r²SCAN+rVV10 with HSE06 band edges run on BaY2Te4 in Pnma, interstitial H, in the growth that favours it most finished: formation energy with the Fermi level at midgap = 1.91 eV
r²SCAN with HSE06 band edges run on Ca₅Si₂N₆ in C2/m, vacant Ca site, lattice site 4h, frac. coords 0 0.24 0.5, in the growth limit where the defect forms most readily finished: formation energy with the Fermi level at midgap = 1.55 eV
r²SCAN+rVV10 with HSE06 band edges run on Cd₂ZnSe₃ in Imm2, Cd self-interstitial, in the growth limit that most favours this defect (remark: further charges may be stable) finished: formation energy with the Fermi level at midgap = 1.00 eV
r²SCAN with HSE06 band edges run on Zn2Si2SbAs3 in C2, P on Si's site, in the growth that favours it most finished: formation energy with the Fermi level at midgap = 1.83 eV
r²SCAN with HSE06 band edges run on ZnGa₂Se₄ in P4̄2m, Mg atom occupying a Ga lattice site, in the growth limit that most favours this defect (remark: further charges may be stable) finished: formation energy with the Fermi level at midgap = 0.44 eV
r²SCAN with HSE06 band edges run on ZrCuSiAs-type LaZnAsO in P4/nmm, interstitial H, in the growth that favours it most finished: formation energy with the Fermi level at midgap = 1.86 eV
r²SCAN+rVV10 with HSE06 band edges run on alpha-SnSe in Pnma, Se self-interstitial, in the growth limit that most favours this defect (remark: further charges may be stable) finished: formation energy with the Fermi level at midgap = 1.84 eV
r²SCAN with HSE06 band edges run on Na₃AgO₂ in Ibam, interstitial H, in the growth limit that most favours this defect finished: formation energy with the Fermi level at midgap = 1.76 eV
r²SCAN with HSE06 band edges run on ScAlCO in P6₃mc, vacant C site, in the growth limit that most favours this defect (remark: further charges may be stable) finished: formation energy with the Fermi level at midgap = 1.42 eV
r²SCAN with HSE06 band edges run on La2Ag2O2TeSe in P4mm, interstitial H, in the growth that favours it most (remark: further charges may be stable) finished: formation energy with the Fermi level at midgap = 1.82 eV
r²SCAN with HSE06 band edges run on Cs₄Mg₃H₁₀ in Cmce, Mg self-interstitial, host decomposition products as atomic reservoirs (remark: further charges may be stable) finished: formation energy with the Fermi level at midgap = 1.46 eV
r²SCAN+rVV10 with HSE06 band edges run on Y2Se3 in Fddd, Br on Se's site, site 16e at 0.37 0.12 0.12, in the growth that favours it most finished: formation energy with the Fermi level at midgap = -0.58 eV